Computed values

monoclinic GaAlPt$_{2}$Ag$_{2}$ (Pm, #6); revTPSS; calculated bandgap energy 0.00 eV
monoclinic Ba$_{4}$PoI$_{4}$ (C2/m, #12), (001) face, t$_{film}$ = 10.4 Å; rev-vdW-DF2; calculated bandgap energy 0.00 eV
orthorhombic HgGeSe (Pmn2$_{1}$, #31), (100) face, t$_{film}$ = 7.8 Å; HSE; calculated bandgap energy 0.74 eV
monoclinic BiCaO$_{3}$ (P2$_{1}$/c, #14), (010) face, t$_{film}$ = 12.0 Å; HISS; calculated bandgap energy 3.48 eV
tetragonal Zn$_{2}$PtTi$_{5}$ (I4/mmm, #139), (100) face, t$_{film}$ = 5.7 Å; HISS; calculated bandgap energy 0.00 eV
orthorhombic NiPt$_{5}$Ge$_{3}$ (Amm2, #38), (010) face, t$_{film}$ = 17.3 Å; HISS; calculated bandgap energy 0.00 eV
LaNiSb (P63/mmc), (11-20) surface, 8.7 Å film; HSEsol; calculated bandgap energy 0.44 eV
trigonal Zn$_{2}$RuZr$_{3}$ (P$\bar{3}$m1, #164), (10$\bar{1}$0) face, t$_{film}$ = 8.0 Å; r2SCAN+SOC; calculated bandgap energy 0.00 eV
orthorhombic Al$_{2}$AgMgSr (Imm2, #44), (010) face, t$_{film}$ = 4.5 Å; HSE12s; calculated bandgap energy 0.00 eV
rhombohedral Ni$_{5}$PtCo (R3m, #160); OFR2; calculated bandgap energy 0.00 eV
HgAlBSnO6 (R3); HSEsol; calculated bandgap energy 2.98 eV
rhombohedral Sn$_{4}$AuPd$_{2}$ (R$\bar{3}$m, #166), (10$\bar{1}$1) face, t$_{film}$ = 7.5 Å; HSE; calculated bandgap energy 0.00 eV
Sc4TiIn5 (P4/mmm); HSE; calculated bandgap energy 0.00 eV
hexagonal Mo$_{3}$CsS$_{3}$ (P6$_{3}$/m, #176), (0001) face, t$_{film}$ = 11.0 Å; GGA-PBEsol; calculated bandgap energy 0.00 eV
tetragonal ordered TlBr$_{0.8}$I$_{0.2}$ (I4/mmm, #139), (110) face, t$_{film}$ = 10.0 Å; GGA-PBEsol; calculated bandgap energy 2.02 eV
tetragonal Zn$_{2}$BaSi$_{2}$ (I4/mmm, #139), (100) face, t$_{film}$ = 6.7 Å; HSE; calculated bandgap energy 0.00 eV